{"formula": "CA2 (CaAl₄O₇)", "sg": "#15", "xc": "r2SCAN", "vibrational free energy at 50 K [meV per atom]": 86, "vibrational free energy at 100 K [meV per atom]": 85, "vibrational free energy at 200 K [meV per atom]": 80, "vibrational free energy at 298 K [meV per atom]": 68, "vibrational free energy at 600 K [meV per atom]": 1, "vibrational free energy at 1000 K [meV per atom]": -141}
{"formula": "calcium hexaborate (CaB₆O₁₀)", "sg": "#14", "xc": "r2SCAN", "vibrational free energy at 50 K [meV per atom]": 125, "vibrational free energy at 100 K [meV per atom]": 124, "vibrational free energy at 200 K [meV per atom]": 119, "vibrational free energy at 298 K [meV per atom]": 110, "vibrational free energy at 600 K [meV per atom]": 55, "vibrational free energy at 1000 K [meV per atom]": -63}
{"formula": "BaCaCuO3", "sg": "C2/m", "xc": "r2SCAN", "vibrational free energy at 50 K [meV per atom]": 49, "vibrational free energy at 100 K [meV per atom]": 47, "vibrational free energy at 200 K [meV per atom]": 35, "vibrational free energy at 298 K [meV per atom]": 13, "vibrational free energy at 600 K [meV per atom]": -91, "vibrational free energy at 1000 K [meV per atom]": -287}
{"formula": "garnet-type Ca₃Zn₃Te₂O₁₂", "xc": "r2SCAN", "vibrational free energy at 50 K [meV per atom]": 67, "vibrational free energy at 100 K [meV per atom]": 65, "vibrational free energy at 200 K [meV per atom]": 57, "vibrational free energy at 298 K [meV per atom]": 41, "vibrational free energy at 600 K [meV per atom]": -44, "vibrational free energy at 1000 K [meV per atom]": -212}